First-principles data

H2O adsorbed on the (111) surface of Rh precovered with 2.5 Me-amd per nm², 1.57 nm² cell, Me-amd: N,N'-dimethylacetamidinate by optB88-vdW//rev-vdW-DF2 (remark: the same calculation in rev-vdW-DF2 missed its lab check on clean surfaces; the clean surface's cell may differ in width; it binds differently on the clean surface) -> change in adsorption energy from the clean surface (positive if weaker) -0.11 eV